Calculated properties

PBEsol ΔSCF on r2SCAN+rVV10 geometries gives an O atom (in C4H12NO3Si; bonded to 2 O) of the adsorbed product of the step O-SiMe2(NMe2)* + O3 → O-SiMe(NMe2)(CH2-OOOH)* (earlier: SiMe2(NMe2)2 binds at O-H and loses NMe2 as HNMe2) on (101) face of alpha-cristobalite SiO₂ carrying 4.9 hydroxyls per square nanometre as single silanols (surface concentration Γ = 0.61 nm⁻²) (remark: its lab check passed, but had no case like this; the product may have lower forms; less sure, as electrons probably drifted into a level that the hole pulls down) a BE(O 1s) relative to E_vac of the surface prior to adsorption (single-line experimental calibration) of 540.27 eV and an O 1s relative binding energy (substrate line set to zero) of 2.32 eV.
HSE06 ΔSCF on r2SCAN+rVV10 geometries gives a surface O atom (bonded to H and 2 Hf; 0.1 Å above the adsorbate-free surface's top heavy atom) beside reacted HCl (split into Cl (on Hf) and H (on O)) on clean m-HfO₂(-111) (surface concentration Γ = 0.76 nm⁻²) (remark: its lab check passed, but had no case like this; other products may be lower) a BE(O 1s) relative to E_vac of the surface prior to adsorption (single-line experimental calibration) of 537.06 eV and an O 1s relative binding energy (substrate line set to zero) of 1.58 eV.
r2SCAN ΔSCF on r2SCAN+rVV10 geometries gives a surface O atom (bonded to 2 Al, and to Al of the adsorbate; accepting an H bond from O; level with the adsorbate-free surface's top heavy atom) beside reacted AlMe (turned into CH4Al (with H from the slab, on O)) on hydroxylated α-Al2O3(0001), with 15.3 bridging OH per nm² (coverage 0.73 per nm²) (remark: its lab check passed, but had no case like this; other products may be lower) a BE(O 1s) relative to E_vac of the surface prior to adsorption (single-line experimental calibration) of 534.15 eV, an O 1s relative binding energy (substrate line set to zero) of -0.09 eV, an O 1s CLS in the initial-state approximation, relative to the substrate peak of -0.40 eV and a core-hole screening contribution to the O 1s BE shift relative to the substrate signal of 0.31 eV.